DFT results

Formula	Space group	experimental value	Method	Result
A7 P	R-3m	P (cubic P4, I-43m): density = 1820 kg/m³ (298 K); P (phase not stated): cohesive energy = 314.6 kJ/mol (atomisation enthalpy at 298 K)	GGA-PBE	mass density 3.19 g/cc; energy relative to competing phases 79 meV/atom; cohesive energy of the solid 3.43 eV/atom; N(E_F) 0.15 per eV per atom
BaCaBe4N4	I422	-	HSE	calculated bandgap energy 2.78 eV
MnTiN2	Pna21	-	r²SCAN	largest atom-resolved magnetic moment 3.72 μ_B; saturation magnetic polarisation J_s 0.00 T; magnetic energy difference ΔE = E_other − E_FM (lowest-energy other order) -197 meV per magnetic atom
BaCaSn	Pnma, orthorhombic	-	GGA-PBE	ΔH_f -0.69 eV/atom